DFT results

1. tetragonal SrTiO3 (I4/mcm), Al on Ti's site next to interstitial H, charge +1, spin 1/2, about C1 symmetry, nucleus: Ti with 6 O at 1.84 to 2.17 Å, 2.17 Å from the atom with the most spin: r2SCAN on HSE06 geometries (remark: some of the distortion may be the host's own) ⁴⁷Ti quadrupolar coupling constant 17.3 MHz, spin density integrated over the atom's Voronoi cell -0.010 electrons
2. gas-phase addition of SiH4 to Mo((CH3)3CN)2(N(CH3)2)2 giving Mo((CH3)3CNH)((CH3)3CN)(N(CH3)2)2(SiH3): ωB97X-D3(BJ) molar reaction entropy Δ_rS at T = 298 K and p = 1 bar -176.4 J/(mol K), ΣZPE(products) − ΣZPE(reactants) 19.5 kJ mol⁻¹